First-principles data

## cubic Au (space group Fm3̄m), freestanding 1.47-nm-diameter nanowire oriented along the [111] direction, 69 atoms per period
RPBE on rescaled r2SCAN geometries results
density of states at the Fermi level: 0.370 states/(eV atom)

## decomposition of adsorbed Ti(CH₃CH(CH₂)CH₃)(CH₃)Cl₂ to adsorbed Ti(CH₃)Cl₂ and CH₃CH(CH₂)CH₃ on the aluminum-terminated (110) surface of γ-TiAl
optB88-vdW//rev-vdW-DF2 results
remark: the same calculation in rev-vdW-DF2 missed its lab check; the saddle has no imaginary mode on a rigid slab
E_a from the adsorbed reactant: 0.64 eV